reaction MoO2(acac)2* → MoO(acac)2* + O* on Mo(110) precovered with 9.1 NH per nm², 1.75 nm² cell, acac: acetylacetonate by harmonic transition-state theory on rev-vdW-DF2 (remark: this method missed its lab check on clean surfaces' barriers; the layer rearranges into a higher form than its reference, and a lower one may exist; the layer has a lower arrangement that the search missed; the barrier may be too high, as the path starts above the reactants' lowest state; may be too fast, as any rise to the separated fragments isn't counted) → log10 kf(200 °C) in s⁻¹ -11.5, log10 kf(300 °C) in s⁻¹ -7.1, log10 kf(400 °C) in s⁻¹ -4.1
H transfer to the surface, SiH2OC(CF3)(CHC(CF3)(O))* → SiHOC(CF3)(CHC(CF3)(O))* + H*, on Rh(100) by harmonic transition-state theory on RPBE//rev-vdW-DF2 (remark: the saddle is mainly another motion than the bond's breaking; further bonds break past the saddle) → log10 kf(200 °C) in s⁻¹ 12.4, log10 kf(300 °C) in s⁻¹ 12.4, log10 kf(400 °C) in s⁻¹ 12.4, log10(k_rev/s⁻¹) at 300 °C, per site at unit coverages 4.2
surface reaction hfac(ads) → CF3C(O)CC(CF3)O(ads) + H(ads) on Ir(100), hfac: hexafluoroacetylacetonate by harmonic transition-state theory on optB88-vdW//rev-vdW-DF2 (remark: the same calculation in rev-vdW-DF2 missed its lab check on barriers) → log10 kf(200 °C) in s⁻¹ 4.9, log10 kf(300 °C) in s⁻¹ 6.4, log10 kf(400 °C) in s⁻¹ 7.4, log10(k_rev/s⁻¹) at 300 °C, per site at unit coverages 4.1
CH2CCH(ads) → CH2C(ads) + CH(ads) on mixed-terminated (Al/Ru) RuAl(110) by harmonic transition-state theory on rev-vdW-DF2 (remark: this method missed its lab check on barriers) → log10 kf(200 °C) in s⁻¹ 3.5, log10 kf(300 °C) in s⁻¹ 5.2, log10 kf(400 °C) in s⁻¹ 6.4, log10(k_rev/s⁻¹) at 300 °C, per site at unit coverages 0.1
dissociation of adsorbed SiF2N(CH3)2 into adsorbed SiFN(CH3)2 and F on Mo/Si-terminated tetragonal MoSi2(110) by harmonic transition-state theory on r2SCAN+rVV10//rev-vdW-DF2 (remark: the same calculation in rev-vdW-DF2 missed its lab check on barriers) → log10 kf(200 °C) in s⁻¹ 1.0, log10 kf(300 °C) in s⁻¹ 3.3, log10 kf(400 °C) in s⁻¹ 4.9, log10(k_rev/s⁻¹) at 300 °C, per site at unit coverages 9.0
*BH3 → *BH2 + *H on Ru(10-15) predosed with boron to 11.8 atoms nm⁻², 1.35 nm² cell by harmonic transition-state theory on RPBE//rev-vdW-DF2 → log10 kf(200 °C) in s⁻¹ 11.7, log10 kf(300 °C) in s⁻¹ 12.0, log10 kf(400 °C) in s⁻¹ 12.2, log10(k_rev/s⁻¹) at 300 °C, per site at unit coverages 10.2, log10 of the reactive uptake coefficient per gas-surface collision at T = 300 °C 0.0
CH3CCH(a) → CH3CC(a) + H(a) on HfN(100)-Hf/N by harmonic transition-state theory on RPBE//rev-vdW-DF2 → log10 kf(200 °C) in s⁻¹ 3.4, log10 kf(300 °C) in s⁻¹ 5.2, log10 kf(400 °C) in s⁻¹ 6.5, log10(k_rev/s⁻¹) at 300 °C, per site at unit coverages 4.4, log10 of the reactive uptake coefficient per gas-surface collision at T = 300 °C -1.3
reaction AlH2(acac)* → AlH2* + acac* on Al/Cu-terminated θ-CuAl2(101), acac: acetylacetonate by harmonic transition-state theory on r2SCAN+rVV10//rev-vdW-DF2 (remark: the same calculation in rev-vdW-DF2 missed its lab check on barriers; DFT didn't follow the whole path) → log10 kf(200 °C) in s⁻¹ 2.1, log10 kf(300 °C) in s⁻¹ 4.2, log10 kf(400 °C) in s⁻¹ 5.7, log10(k_rev/s⁻¹) at 300 °C, per site at unit coverages 8.1, log10 of the reactive uptake coefficient per gas-surface collision at T = 300 °C -0.1
reaction Co(tmeda)Cl2* → CoCl2* + tmeda* on Si-terminated CoSi2(111), tmeda: tetramethylethylenediamine by harmonic transition-state theory on rev-vdW-DF2 (remark: this method missed its lab check on barriers) → log10 kf(200 °C) in s⁻¹ 6.6
elementary step CH3OH* + * → CH3O* + H* on Ni2Al3(10-11) with Al termination by harmonic transition-state theory on RPBE//rev-vdW-DF2 → log10 kf(200 °C) in s⁻¹ 11.0, log10 kf(300 °C) in s⁻¹ 11.3, log10 kf(400 °C) in s⁻¹ 11.5, log10(k_rev/s⁻¹) at 300 °C, per site at unit coverages -1.6, log10 of the reactive uptake coefficient per gas-surface collision at T = 300 °C -1.2
the reaction CH3OH* → CH3O* + H* on Al/Cu-terminated η2-CuAl(001) (axes b < c < a) by harmonic transition-state theory on optB88-vdW//rev-vdW-DF2 (remark: the same calculation in rev-vdW-DF2 missed its lab check on barriers) → log10 kf(200 °C) in s⁻¹ 10.5, log10 kf(300 °C) in s⁻¹ 10.9, log10 kf(400 °C) in s⁻¹ 11.1, log10(k_rev/s⁻¹) at 300 °C, per site at unit coverages 1.6, log10 of the reactive uptake coefficient per gas-surface collision at T = 300 °C 0.0
elementary step Si3H8(ads) + I(ads) → SiH3SiH2SiH2(ads) + HI(ads) on ScSi(010) (Sc/Si termination, axes c < a < b) by harmonic transition-state theory on optB88-vdW//rev-vdW-DF2 (remark: the same calculation in rev-vdW-DF2 missed its lab check on barriers; the path's real top is probably higher; only an estimate, as no saddle converged) → log10 of the forward rate constant in site⁻¹ s⁻¹ at 200 °C and unit coverages -13.0, log10 of the forward rate constant in site⁻¹ s⁻¹ at 300 °C and unit coverages -8.3, log10 of the forward rate constant in site⁻¹ s⁻¹ at 400 °C and unit coverages -5.0